DFT results

When substitutional Si on the Sb site at the (111) intrinsic stacking fault in cubic GaSb (F-43m, cubic) (defect charge of -1) is calculated with HSE06 on r²SCAN geometries (remark: not checked against measurements), the dopant segregation energy at the site closest to the fault plane, taken from the side of the polar fault with the lower dopant energy, negative values meaning segregation is favored is 0.057 eV and the minimum segregation energy over sites near the planar fault, for the side of the polar fault on which the defect has the lower energy, negative if bound to the fault is 0.031 eV.
When P21/c Hf0.5Zr0.5O2 with 6.25% of the cations replaced by Cr, charge-balanced by O vacancies at 1.56% site concentration (zero external stress, random alloy modelled by one Hf15Zr15Cr2O63 SQS) is calculated with DFT-PBEsol (remark: not checked against measurements), the mean electronic dielectric constant is 5.19.
When the point defect F_S in 3R-MoS2 (R3m, rhombohedral) (lattice site of multiplicity 3 and Wyckoff letter a, bonded to 3 Mo, bond lengths averaging 2.40 Å) is calculated with DFT-HSE06, the closest fluorine–molybdenum distance, charge state 0 is 2.14 Å, the displacement of F from the lattice site in charge state 0 is 0.36 Å, the closest fluorine–molybdenum distance, charge state -1 is 2.09 Å and the displacement of F from the lattice site in charge state -1 is 0.30 Å.
We ran DFT-r2SCAN on rhombohedral Pd15P2 (R-3, rhombohedral) and found that its hexagonal lattice constant a is 7.158 Å and its cell dimension c referred to hexagonal axes is 17.192 Å.
We ran HSE06 ΔSCF on r²SCAN+rVV10 geometries on a surface O atom (bonded to Ga, Zn and In, and to Al of the adsorbate; 1.9 Å below the adsorbate-free surface's top heavy atom) beside reacted AlMe3 (split into C2H6Al (on O and Zn) and CH3 (on In)) on bare, unpassivated amorphous InGaZnO4 (θ = 0.86 nm⁻²) (remark: its lab check passed, but had no case like this; one small patch, and a learned potential made the glass; other products may be lower) and found that its oxygen 1s ionisation energy referred to the adsorbate-free surface's vacuum level after calibration against a single measured line is 536.74 eV and its EB(O 1s) − EB(substrate O 1s) is 0.70 eV.
We ran DFT-HSE06 on the In_Si–Si_i center in Si (lowest-energy structure taken separately for each charge) and found that its minimum principal component of the elastic dipole tensor, charge state +1, Fermi level at the valence band maximum (positive for expansion) is 9.4 eV, its middle principal elastic dipole moment at charge +1, Fermi level at VBM (sign convention: positive expands the crystal) is 9.4 eV and its highest principal component of the elastic dipole tensor, P_max (charge state +1, Fermi level at the valence band maximum, positive for expansion of the host) is 19.6 eV.
When hexagonal Pd5Sr (P6/mmm, hexagonal) is calculated with DFT-r2SCAN (remark: not checked against measurements), the electron-phonon coupling parameter is 0.368, the electron–phonon transport coupling parameter λtr for current along a is 0.367, the λtr along the c axis is 0.431 and the ω_log is 10.7 meV.
We ran transition-state theory on PBE0-D3(BJ) on the gas-phase reaction Zn(NEt2)2 + H2S → Zn(NEt2)(SH) + HNEt2 (remark: not checked against measurements; the reactants first form a complex; the barrier from the reactants' complex may be much higher) and found that its log10 of the pseudo-first-order rate constant in s⁻¹ at 100 Pa of co-reactant and 200 °C is 3.8, its log10 of the pseudo-first-order rate constant in s⁻¹ at 100 Pa of co-reactant and 300 °C is 3.5 and its log10 of the pseudo-first-order rate constant in s⁻¹ at 100 Pa of co-reactant and 400 °C is 3.3.
We ran DFT-HSE06 on the point defect B_O in LiNbO3-type TaLiO3 (using elemental reference phases for the atomic chemical potentials) (remark: not checked against measurements) and found that its E_form at the VBM (q = +3) is -5.31 eV, its E_form at the VBM (q = -1) is 13.10 eV and its E_form at the VBM (q = -3) is 22.34 eV.
When a primary knock-on oxygen atom in Al2O3 (corundum-type, 190-atom simulation cell at 0 K, primary knock-on atom bonded to 4 Al, launched ~3° off [0001] and 49° off the vector to a bonded neighbour, aimed to miss the O atom 4.3 Å ahead by 0.3 Å) is calculated with r²SCAN molecular dynamics (remark: this method missed its lab check in oxides; from the kinematics of one head-on collision with a free atom), the kinematic threshold energy Eth of incident Xe ions for any lasting lattice damage is 88.3 eV and the knock-on threshold Eth (incident electron energy, any stable defect) is 207 keV.
When an In atom (bonded to 6 O; 3.39 Å from the defect) at interstitial H (charge -1; as H on metal; nearest metals Zn at 1.6 Å, Zn at 1.7 Å, In at 2.9 Å, In at 3.1 Å and Zn at 3.3 Å) in non-crystalline In–Ga–Zn oxide with [In]:[Ga]:[Zn] = 2:1:3 is calculated with HSE06 on r²SCAN geometries (remark: such values missed their lab check, which had only other elements; a learned potential made the glass; usually not the lowest form at this charge), the ¹¹⁵In nuclear quadrupole coupling constant (C_Q) is 98 MHz.
When the vapor-phase elimination of atomic H from IrH2F2 to give IrHF2 is calculated with CCSD(T)//ωB97X-D3(BJ) (remark: not checked against measurements), the bond dissociation energy D_0 is 2.55 eV.
We ran r²SCAN+rVV10//rev-vdW-DF2 on dissociation of adsorbed Ti(CH3)Cl2 into adsorbed Ti(CH3)Cl and an adsorbed Cl atom on Al-terminated γ-TiAl(110) (remark: this method puts whole depositions too far uphill; the energy of spin polarization is rev-vdW-DF2's; the slab's lower magnetic state isn't used) and found that its ΔEr (each adsorbed species calculated separately) is 0.39 eV.
When the band of the bend of OH bonded to Si (mixed with the motion of the slab's own bonds; Si-O stretch of OH bonded to Si; 4 modes per cell) at the reacting site before the step O-H* + HfCp(NMe2)3 → O-Hf(C5H5)(NMe2)2* + HNMe2 on α-cristobalite SiO2(101) slab bearing 4.9 single silanols (≡Si-OH) per square nanometer of surface (1.6 nm² supercell) is calculated with r²SCAN+rVV10 (remark: not checked against measurements), the IR band intensity per simulation cell (electric field along the surface normal) is 11 km/mol.
We ran HSE06 ΔSCF on r²SCAN geometries on the B_Al–O_N center in AlN (charge +1, atom: O with 3 Al at 1.83 to 1.84 Å, part of the defect) (remark: such values missed their lab check) and found that its O 1s core-level shift with respect to O_N in the +1 charge state is -1.23 eV.
When gaseous BMe(NH2)⁺ (singlet, cation of: amido(methyl)boron) is calculated with ωB97X-D3(BJ), the distance between B and C is 1.493 Å, the distance between B and N is 1.327 Å and the angle C-B-N is 179 °.
We ran transition-state theory on rev-vdW-DF2//r²SCAN+rVV10 (no better than guessing on published processes) on the initial uptake of PCl3 with no inhibitor on H-Si(100) (2×1, singly terminated dimer atoms) relative to a-SiO2 at a surface OH coverage of 4.1 nm⁻² (precursor partial pressure 10 Pa) (remark: this method missed its lab check on sticking probabilities; first steps on ideal surfaces, not a film's selectivity; one patch of a glass that a learned potential made; the limits are for a further step that takes 1 s or no time; the slab has a lower form; this approach missed its lab check on selectivity) and found that its lower bound on log10 of the uptake rate on hydrogen-terminated silicon relative to SiO2 at 400 °C is -3.7, its lower bound on log10 of the uptake rate on hydrogen-terminated silicon relative to SiO2 at 500 °C is -3.4, its lower bound on log10 of the uptake rate on hydrogen-terminated silicon relative to SiO2 at 600 °C is -4.1, its upper limit of the log10 uptake rate ratio, H-terminated Si vs. SiO2, at 400 °C is 0.0, its upper limit of the log10 uptake rate ratio, H-terminated Si vs. SiO2, at 500 °C is 0.0 and its upper limit of the log10 uptake rate ratio, H-terminated Si vs. SiO2, at 600 °C is 0.1.
When Ta substituting for Al at the Σ5 (210)[001] symmetric tilt grain boundary in L12 Al3Sc (most stable site, one solute atom per 1.12 nm²) is calculated with DFT-r2SCAN, the shortest Ta–Al interatomic distance involving the solute is 2.71 Å, the shortest Ta–Sc interatomic distance involving the solute is 2.96 Å and the V_Voronoi of the Ta solute is 16.6 Å³.
When a short-circuited capacitor of (100)-oriented tetragonal Hf0.5Zr0.5O2 (space group P42/nmc) with (110)-oriented tungsten electrodes (8 cation planes thick, ordered alloy, clamped to the polar phase's lattice, pseudocubic indices, fourfold axis in the plane along the polar phase's long axis, bcc W strained to fit the film, abrupt single-domain model) is calculated with TASK on r²SCAN+rVV10 geometries (remark: the same calculation in HSE06 missed its lab check), the n-type Schottky barrier height ΦBn (mean of the two interfaces) is 1.40 eV and the EF − E_VBM (mean of both interfaces) is 4.15 eV.
We ran RPBE//rev-vdW-DF2 on the formation of 2 CH* from C2H2* on the Si termination of TiSi(210) (cell axes ordered b < c < a) and found that its activation barrier relative to the adsorbed reactant is 1.37 eV and its ETS − E(gas-phase reactant) is -0.42 eV.
When gas-phase ligand exchange between Ni(TMEDA)Cl2 and AlH(CH3)2 to give NiH(TMEDA)Cl and Al(CH3)2Cl (tmeda: tetramethylethylenediamine) is calculated with collision-limit rate theory on r²SCAN-D4//ωB97X-D3(BJ) (remark: not checked against measurements; no saddle was found, and the real rate may be far lower; a ground state's spin is unsure), the upper limit to log₁₀ k at 100 °C (high-pressure limit, k in cm³ molecule⁻¹ s⁻¹) is -9.5, the upper limit to log₁₀ k at 200 °C (high-pressure limit, k in cm³ molecule⁻¹ s⁻¹) is -9.5, the upper limit to log₁₀ k at 300 °C (high-pressure limit, k in cm³ molecule⁻¹ s⁻¹) is -9.4 and the upper limit to log₁₀ k at 400 °C (high-pressure limit, k in cm³ molecule⁻¹ s⁻¹) is -9.4.
We ran DFT-r2SCAN on Hf0.5Zr0.5O2 (polar orthorhombic Pca2₁) doped with Gd on 6.25% of the cation sublattice and charge-balanced by vacancies on 1.56% of O sites (uniform switching through the tetragonal structure, (111) film, ε_biax = 0%, one quasirandom Hf15Zr15Gd2O63 cell) (remark: the same calculation in r2SCAN+rVV10 missed its lab check; real films switch at far lower fields) and found that its intrinsic coercive field for forward switching, from the steepest slope of the energy path is 11.5 MV/cm and its intrinsic coercive field from the maximum slope of the switching path, backward is 8.1 MV/cm.
We ran r²SCAN+rVV10 on a free-standing (010) slab of polar orthorhombic (Pca21) HfO2 with 6 cation layers (polar c axis, coverage of 1 HCl per 26 Å² on each face) (remark: the same calculation in HSE06 missed its lab check; sensitive to the arrangement of H; the k-mesh can miss a band edge) and found that its ionization energy (IE) from the bulk VBM to the mean vacuum level of the two faces is 8.53 eV.
When gaseous Sc(SH)2⁺ (singlet, cation of: bis(sulfanyl)scandium) is calculated with ωB97X-D3(BJ), the distance between the central Sc atom and a coordinating S atom is 2.287 Å and the sulfur–scandium–sulfur angle is 110 °.
When gaseous TaCl4(NMe2) (name: tetrachloro(dimethylamido)tantalum) is calculated with r²SCAN-D4//ωB97X-D3(BJ) (remark: not checked against measurements), the ionization energy without geometry relaxation is 9.30 eV, the AIE is 8.25 eV, the EA_v is 1.49 eV, the adiabatic electron affinity Eea is 1.80 eV and the vertical detachment energy (VDE) of the anion is 2.14 eV.
When interstitial O diffusion in cubic Al2Pt (Fm-3m, cubic) is calculated with RPBE on rescaled r²SCAN geometries (remark: not checked against measurements; a lower, broken-up form of the interstitial isn't counted), the 3D migration energy barrier Em without zero-point correction is 0.20 eV and the migration energy Em for three-dimensional diffusion including r2SCAN ZPE is 0.18 eV.
We ran PBEsol on r²SCAN+rVV10 geometries on free-standing GeO2 in the rutile structure (P42/mnm, (101) slab, thickness = 6 cation layers) ((2×1) surface cell of 46 Å², 1 H2O adsorbed per side) (remark: the same calculation in r2SCAN+rVV10 missed its lab check) and found that its surface energy per unit area (mean of both faces, relative to the crystal and free H2O at 0 K) is 1.09 J/m2 and its adsorption energy per H2O relative to the bare film (negative if favorable) is -1.500 eV.
We ran transition-state theory on ωB97M(2)//PBE0-D3(BJ) on the gas-phase reaction Ru(EtCp)(dmpd) + NH3 → Ru(EtCp)(NH2) + Hdmpd (dmpd: 2,4-dimethylpentadienyl) (remark: not checked against measurements; the saddle lies below the separated products; the barrier from the reactants' complex may be much higher) and found that its log10 of the pseudo-first-order rate constant in s⁻¹ at 100 Pa of co-reactant and 200 °C is -16.0, its log10 of the pseudo-first-order rate constant in s⁻¹ at 100 Pa of co-reactant and 300 °C is -11.4 and its log10 of the pseudo-first-order rate constant in s⁻¹ at 100 Pa of co-reactant and 400 °C is -8.1.
We ran LDA on rescaled PBEsol geometries on cubic TiN(335) surface (Fm-3m, cubic) (miscut from nitrogen-terminated (111), not reconstructed, energetically preferred edge in PBEsol at the middle of the chemical potential range, most undercoordinated atom N with 3 neighbors, 0.33 N atoms per period short of the bulk-plus-terrace count) (remark: not checked against measurements) and found that its surface energy per unit area (chemical potentials midway between the pure elements' limits) is 3.56 J/m2.
We ran rev-vdW-DF2 on CH2C(CH2)CH2O* → CH2C(CH2)CHO* + H* on Ru(10-11) (remark: the saddle is mainly another motion than the bond's breaking) and found that its r(C···H) of the scissile bond in the transition structure is 1.19 Å, its imaginary frequency of the transition state (magnitude, rigid slab) is 21 cm-1, its Bader charge on the adsorbate in the transition state (net) is -0.81 e and its change in forward activation energy on including zero-point energy is -0.08 eV.
We ran ωB97M(2)//PBE0-D3(BJ) on the gas-phase reaction Al(CH3CH(CH2)CH3)3 → Al(CH3CH(CH2)CH3)2(CH3CHCH2) + CH3 (remark: not checked against measurements) and found that its reaction enthalpy ΔrH at T = 298 K is 330.7 kJ mol⁻¹.
When the P_C–V_C center in 4H-SiC (4H polytype, charge -1, on the C site with 4 Si at 1.88 to 1.90 Å, atom: Si with 2 C at 2.23 to 2.29 Å, 1 P at 2.28 Å and 3 Si at 2.30 to 2.46 Å, 2.3 Å from the defect) is calculated with PBEsol ΔSCF on r²SCAN geometries (remark: such values missed their lab check; the frozen core may make Si's shifts 10 to 20% too large), the silicon 2p core-electron binding energy minus its value at the same site in the defect-free lattice is -1.20 eV and the ΔEB(Si 2p) relative to the perfect-crystal Si site average is -1.22 eV.